Simulation summary

Formula  Symmetry  System  Theory  Result
InAl3P3As  #38  at 1 GPa  r2SCAN  maximum first-shell As–neighbour separation r_max 2.543 Å; change in cell volume -1.198 %
Sr4Au4As3P  #44  -1% biaxial strain in the (001) plane  HSE06  maximum first-shell As–neighbour separation r_max 2.509 Å; out-of-plane strain normal to (001) 0.589 %
In4AlPAs4  #44  -  HSE06  maximum first-shell As–neighbour separation r_max 2.635 Å
cesium gold copper arsenide (Cs4AuCuAs2)  #12  +0.75% uniaxial strain along [100]  r2SCAN  maximum first-shell As–neighbour separation r_max 2.507 Å; average strain perpendicular to the loading direction -0.329 %